Computed values

formula, system, method, remark, core-level Mg 2p3/2 binding-energy shift (relative to the substrate's own line) [eV], initial-state part of the Mg 2p3/2 shift (relative to the substrate's own line) [eV], final-state (screening) part of the Mg 2p3/2 shift (relative to the substrate's own line) [eV]
hydroxyl-covered MgO(111) bearing 13.1 bridge-bonded OH per nm², "surface Mg atom (bonded to 5 O; 1.1 Å below the adsorbate-free surface's top heavy atom) beside intact adsorbed SiH2Cl2, coverage 1.09 × 10¹⁴ cm⁻²", r²SCAN ΔSCF on r²SCAN+rVV10 geometries, "its lab check passed, but had no case like this; at best metastable, as a reacted form is lower; a bond of the surface opens", 0.37, 0.23, 0.14